crystal & case & method & remark & Ca 2p XPS chemical shift vs. Ca on the Al site (q = -1) [eV] & initial-state term of ΔE$_{B}$(Ca 2p) (reference: Ca on the Al site, defect charge -1) [eV] & core-hole screening contribution to the Ca 2p binding-energy shift with respect to substitutional Ca_Al with charge -1 [eV] \\
\hline
α-aluminum(III) oxide & Ca-Si pair (Ca$_\text{Al}$–Si$_\text{Al}$), charge -2, atom: Ca with 6 O at 2.06 to 2.34 Å, part of the defect & r²SCAN ΔSCF & such values missed their lab check, which had only other elements & -0.14 & 0.02 & -0.16 \\